First-principles data

* MgMo₂B₂ [Cmmm, no. 65]: r2SCAN net magnetization 0.00 μB per atom
* AgMg₂Ga₂NOF₁₂ [Cm, no. 8]: r2SCAN net magnetization 0.00 μB per atom
* Ag₂ZnSnS₃ [Ama2, no. 40]: r²SCAN+rVV10 net magnetization 0.00 μB per atom
* Au3HSe2O8 [C2/m]: r2SCAN net magnetization 0.00 μB per atom